With HSE06@PBE, we obtain for a sheet of Ga8Se7S (space group Cm) (1 layer) a theoretical band gap of 2.85 eV. With DFT (PBE), we obtain for a (100)-oriented FeB-type zirconium monogermanide surface (7.1 Å thick layer) a theoretical band gap of 0.00 eV. Measurements on bulk ZrGe (Pnma) find a band gap of 0 eV (metallic, no gap). Calculations on a (100)-oriented KLi2PS4 surface (space group I-42m) (13.0 Å thick layer) with DFT (PBE) yield a theoretical band gap of 2.48 eV. With DFT (PBE), we obtain for a free-standing 2D crystal of ScBi3Sb4Se4Te8 a theoretical band gap of 0.80 eV. With PBE+D3, we obtain for SnBeS2 (space group Cm) a theoretical band gap of 1.31 eV. Calculations on SbAsS3 (space group Pmn21) with DFT-LDA yield a theoretical band gap of 0.93 eV. Experimentally, SbAsS3 (amorphous) has an optical gap of 1.93 eV (film, 298 K, indirect allowed Tauc fit, as-prepared, optical transmission). Calculations on a (111) slab of cuprite (cuprous oxide) (7.3 Å thick layer) with PBE+D3 yield a theoretical band gap of 0.62 eV. Experiment gives bulk Cu2O (Pn-3m) a band gap of 2.1 eV (298 K). With revPBE+D3(BJ), we obtain for a (001)-oriented GaAl2 surface (space group C2/m) (18.8 Å thick layer) a theoretical band gap of 0.00 eV. With hybrid DFT (HSE06), we obtain for ScInGaAlN4 (space group P2/m) a theoretical band gap of 3.09 eV. Calculations on a free-standing 2D crystal of WMoSe2Te2 with revPBE yield a theoretical band gap of 1.25 eV. Calculations on LuThAl6 (space group P-6m2) with r²SCAN+D3(BJ)-ATM yield a theoretical band gap of 0.00 eV. With GLLB-SC, we obtain for a (100)-oriented zinc oxide surface (space group P42/mnm) (8.3 Å thick layer) a theoretical band gap of 2.87 eV. As measured, bulk ZnO (hexagonal, P63mc) has a band gap of 3.3 eV. With HSE06@PBE, we obtain for HfGeO4 (space group I-4m2) a theoretical band gap of 4.35 eV. Calculations on a (11-20)-oriented InGaAlP3 surface (space group P3m1) (5.9 Å thick layer) with HSE06@PBE yield a theoretical band gap of 1.20 eV. With DFT (PBEsol), we obtain for a (111)-oriented Mg3Cd surface (space group Pm-3m) (5.1 Å thick layer) a theoretical band gap of 0.00 eV. With hybrid DFT (HSE06), we obtain for Si3Ge (space group P3m1) a theoretical band gap of 1.13 eV.